Calculated properties

Calculations on the P63mc phase of GaN incorporating 1.2×10²¹ Sb atoms per cm³ in place of 2.78% of its N atoms (periodic charge-neutral doping, pristine r2SCAN lattice constants, SOC not included) with HSE06 on r2SCAN geometries (remark: not checked against measurements) yield a calculated mean energy of the second-lowest Sb p level in the gap (above the valence band edge) of 1.32 eV, a calculated bottom of the second-lowest Sb p level in the gap (above the valence band edge) of 1.24 eV, a calculated top of the second-lowest Sb p level in the gap (above the valence band edge) of 1.44 eV, a filling of the second-lowest Sb p level in the gap of 100 % and a share on Sb of the second-lowest Sb p level in the gap of 39 %.